orthorhombic NiSi (nickel monosilicide) (space group #62), random distribution of interstitial carbon, 3.1 for every 100 sites of the host lattice, starting from the site picked by a density functional theory search by r2SCAN on PBEsol geometries (remark: the interstitials may not be on their most stable site) -> ΔE per interstitial when the relaxation is started instead from the site chosen by a machine-learned potential 0.12 eV
gaseous IrCp(CO)(thf), name: carbonyl(cyclopentadienyl)(tetrahydrofuran)iridium by r2SCAN-D4//ωB97X-D3(BJ) (remark: not checked against measurements) -> VIE 6.02 eV, first adiabatic ionization energy 5.84 eV, EA_ad (anion is a loosely bound fragment complex) 0.95 eV, vertical detachment energy (VDE) of the anion as a loosely bound fragment complex 1.99 eV
amorphous In-Ga oxide (In:Ga = 3:1), In atom (bonded to 7 O; to 6 O without the defect; 2.82 Å from the defect) at interstitial H (charge -1; as a hydroxyl; nearest metals In at 2.5 Å, In at 2.5 Å, In at 2.6 Å, In at 2.8 Å and In at 3.2 Å) by LAK on r2SCAN geometries (remark: such values missed their lab check, which had only other elements; a learned potential made the glass; metals trap two of the electrons, and in HSE06 such forms are almost never as stable as charge +1; includes a lasting rearrangement of the glass; the sign means little, as η is near 1) -> quadrupole coupling constant C_Q of ¹¹⁵In 120 MHz
dissociation of adsorbed SiH3SiH2 into adsorbed SiH3 and SiH2 on the Si-terminated Mo3Si(110) surface precovered with 14.8 silicon atoms per nm², 1.35 nm² surface supercell by RPBE//rev-vdW-DF2 (remark: the layer has a lower arrangement that the search missed) -> barrier height from the adsorbed reactant to the transition state 0.97 eV, ΔE_TS relative to the clean surface (gas-phase reference for both) 1.76 eV